Calculations on a complex of O-site N and a vacant O site in hexagonal La$_{2}$O$_{3}$ (charge state -1, occupying a 4-coordinated and a 6-coordinated O site, Cs point symmetry) with r²SCAN yield an average distance between the defect N atom and 4 neighboring La atoms of 2.348 Å and a total spin magnetic moment of 0 μB.